Simulation summary

formula & space group & case & method & remark & result \\
\hline
GaAs & F-43m & Be on Ga's site at the As core of the Lomer edge dislocation, Burgers vector 1/2⟨110⟩, line along ⟨110⟩, glide plane (001), core structure: 5/7 ring, one defect per 16.0 Å of line & HSE06 on r2SCAN geometries & the same calculation in r2SCAN missed its lab check in Si; includes the potential of a charged line, which depends on the cell; the crystal between the cell's cores is strongly sheared & binding energy to the dislocation (positive if they attract, charge -1) 0.59 eV \\
silicon carbide & F-43m, No. 216 & substitutional V on the Si site at a perfect screw dislocation, Burgers vector 1/2⟨110⟩, line along ⟨110⟩, core structure: glide set, reconstructed with a double period, one defect per 12.3 Å of line & dielectric-dependent r2SCAN hybrid on r2SCAN geometries & the same calculation in r2SCAN missed its lab check in Si & binding energy to the dislocation (positive if they attract, Fermi level at mid-gap, charge 0 at the core and +1 in the bulk) 1.18 eV \\
silicon & Fd-3m, No. 227 & Se_Si at the 30° Shockley partial, Burgers vector 1/6⟨112⟩, line along ⟨110⟩, glide plane (111), core structure: glide set, with its core atoms paired along the line, one defect per 15.4 Å of line & dielectric-dependent r2SCAN hybrid on r2SCAN geometries & the same calculation in r2SCAN missed its lab check & binding energy to the dislocation (positive if they attract, Fermi level at mid-gap, charge 0 at the core and +1 in the bulk) 0.78 eV \\
boron arsenide & F-43m, No. 216 & As-site Ge at the 30° B-core Shockley partial, Burgers vector 1/6⟨112⟩, line along ⟨110⟩, glide plane (111), core structure: glide set, with its core atoms paired along the line, one defect per 13.5 Å of line & HSE06 on r2SCAN geometries & the same calculation in r2SCAN missed its lab check in Si; includes the potential of a charged line, which depends on the cell & binding energy to the dislocation (positive if they attract, Fermi level 0.12 eV above the valence band) 0.11 eV; binding energy to the dislocation (positive if they attract, Fermi level 1.16 eV above the valence band) -0.04 eV \\
germanium & Fd-3m, No. 227 & Fe_Ge at the 90° Shockley partial, Burgers vector 1/6⟨112⟩, line along ⟨110⟩, glide plane (111), core structure: glide set, with the double-period reconstruction, one defect per 16.1 Å of line & r2SCAN & this method missed its lab check in Si & binding energy to the dislocation (positive if they attract, charge -1) 0.71 eV \\
gallium nitride & P63mc, No. 186 & beryllium on the gallium sublattice at a threading screw dislocation with b = [0001], b = [0001], line direction [0001], lowest-energy core found, one defect every 10.4 Å along the line & HSE06 on r2SCAN geometries & the same calculation in r2SCAN missed its lab check in Si; the core shifts or is rebuilt, so it depends on the defects' spacing & binding energy to the dislocation (positive if they attract, Fermi level 1.36 eV above the valence band) 2.47 eV; binding energy to the dislocation (positive if they attract, Fermi level 3.07 eV above the valence band) 1.28 eV \\
aluminum antimonide & F-43m, No. 216 & O_Sb substitutional defect at a 30° Shockley partial with Sb core, Burgers vector 1/6⟨112⟩, line along ⟨110⟩, glide plane (111), core structure: glide set, with its core atoms paired along the line, one defect per 17.5 Å of line & dielectric-dependent r2SCAN hybrid on r2SCAN geometries & the same calculation in r2SCAN missed its lab check in Si; includes the potential of a charged line, which depends on the cell & binding energy to the dislocation (positive if they attract, charge -1) 2.01 eV \\
C & Fd-3m & interstitial Li at the 30° Shockley partial, Burgers vector 1/6⟨112⟩, line along ⟨110⟩, glide plane (111), core structure: glide set, with its core atoms paired along the line, one defect per 10.1 Å of line & r2SCAN & this method missed its lab check in Si & binding energy to the dislocation (positive if they attract, charge +1) 2.80 eV \\
InP & F-43m & In on P's site at the P core of the 90° Shockley partial, Burgers vector 1/6⟨112⟩, line along ⟨110⟩, glide plane (111), core structure: glide set, with the double-period reconstruction, one defect per 16.7 Å of line & r2SCAN & this method missed its lab check in Si & binding energy to the dislocation (positive if they attract, Fermi level at mid-gap, charge 0 at the core and +1 in the bulk) 2.05 eV; binding energy to the dislocation (positive if they attract, charge 0) 2.03 eV; binding energy to the dislocation (positive if they attract, charge -1) 2.12 eV; binding energy to the dislocation (positive if they attract, charge -2) 2.31 eV \\
CdTe & F-43m & interstitial H at the Te core of the 30° Shockley partial, Burgers vector 1/6⟨112⟩, line along ⟨110⟩, glide plane (111), lowest core structure found, one defect per 18.5 Å of line & HSE06 on r2SCAN geometries & the same calculation in r2SCAN missed its lab check in Si; includes the potential of a charged line, which depends on the cell & binding energy to the dislocation (positive if they attract, Fermi level 0.82 eV above the valence band) 1.23 eV; binding energy to the dislocation (positive if they attract, Fermi level 1.46 eV above the valence band) 0.99 eV \\
tantalum & Im-3m, No. 229 & Mg replacing Ta at a ⟨100⟩ dislocation of edge character, b = ⟨100⟩, line direction ⟨011⟩, slip plane (011), defect spacing of 9.3 Å along the line & RPBE on PBEsol geometries & the same calculation in r2SCAN missed its lab check & binding energy to the dislocation (positive if they attract) 0.65 eV \\
AlP & F-43m & Si on P's site at the Al core of the 30° Shockley partial, Burgers vector 1/6⟨112⟩, line along ⟨110⟩, glide plane (111), core structure: glide set, with its core atoms paired along the line, one defect per 15.5 Å of line & r2SCAN & this method missed its lab check in Si & binding energy to the dislocation (positive if they attract, charge 0) 1.05 eV \\
zinc oxide & P63mc, No. 186 & Hg substituting for Zn at a mixed (a+c) threading dislocation, b = (1/3)⟨11-23⟩, u = [0001], gliding on (1-100), lowest-energy core of those found, linear defect density 1/(10.4 Å) & r2SCAN & this method missed its lab check in Si; may not be converged with the cell's size & binding energy to the dislocation (positive if they attract, Fermi level 0.11 eV above the valence band) 0.82 eV; binding energy to the dislocation (positive if they attract, Fermi level 1.19 eV above the valence band) 0.82 eV \\
aluminum nitride & P63mc, No. 186 & Fe substituting for Al at an undissociated basal screw dislocation, Burgers vector 1/3⟨11-20⟩, line along ⟨11-20⟩, core structure: shuffle set, in the middle of a six-membered ring, one defect per 12.4 Å of line & HSE06 on r2SCAN geometries & the same calculation in r2SCAN missed its lab check in Si & binding energy to the dislocation (positive if they attract, Fermi level at mid-gap, charge -1 at the core and 0 in the bulk) 0.68 eV; binding energy to the dislocation (positive if they attract, charge +1) 1.01 eV; binding energy to the dislocation (positive if they attract, charge 0) 0.52 eV; binding energy to the dislocation (positive if they attract, charge -1) 1.24 eV; binding energy to the dislocation (positive if they attract, charge -2) 1.82 eV \\
tungsten & Im-3m, No. 229 & Y replacing W at a ⟨100⟩ dislocation of edge character, b = ⟨100⟩, line direction ⟨011⟩, slip plane (011), defect spacing of 8.9 Å along the line & RPBE on PBEsol geometries & the same calculation in r2SCAN missed its lab check & binding energy to the dislocation (positive if they attract) 2.89 eV \\
ZnS & F-43m & interstitial Ag at the Zn core of the 30° Shockley partial, Burgers vector 1/6⟨112⟩, line along ⟨110⟩, glide plane (111), core structure: glide set, unreconstructed, one defect per 15.2 Å of line & dielectric-dependent r2SCAN hybrid on r2SCAN geometries & the same calculation in r2SCAN missed its lab check in Si; includes the potential of a charged line, which depends on the cell & binding energy to the dislocation (positive if they attract, charge +1) 0.18 eV \\
niobium & Im-3m, No. 229 & niobium interstitial at an edge dislocation with Burgers vector b = 1/2⟨111⟩, Burgers vector b = 1/2⟨111⟩, ξ = ⟨112⟩, glide on (110), linear defect density of 1 per 8.0 Å & PBEsol & the same calculation in r2SCAN missed its lab check in other metals; may not be converged with the cell's size & binding energy to the dislocation (positive if they attract) 3.36 eV \\